Within PET-OMat-S+D3(BJ) (machine-learned potential), a NaIrS2(11-20) slab (space group #164) (9.1-Å-thick slab) is found to have an E_surf of 1.46 J/m². a TiNi5(010) slab (space group #65) (21.1-Å-thick slab) was studied in r²SCAN, where its E_surf equals 2.33 J/m². Within PBEsol, an Y2ScAu2(101) slab (space group #127) (11.8-Å-thick slab) is found to have an E_surf of 1.28 J/m². a Ta5W4Al(110) slab (space group #123) (9.2-Å-thick slab) was studied in PET-OMat-S (machine-learned potential), where its E_surf equals 2.61 J/m².